Simulation summary

Formula; Case; Theory; Remark; Stable charge with the Fermi level at the VBM of Al0.25Ga0.75N [e]; Stable charge with the Fermi level at the CBM of Al0.25Ga0.75N [e]
an Al vacancy near the interface of Si3N4 on the polar faces of Al0.25Ga0.75N; 3.9 Å into the Al0.25Ga0.75N from interface 2, the N face, (000-1), of Al0.25Ga0.75N against Si3N4, at a site bonded to 4 N; HSE; "one site in one model; shallow levels aren't counted; a nearby site is lower; a lower state of another sort isn't counted; the defect moves or rebonds away from this site"; 3; -3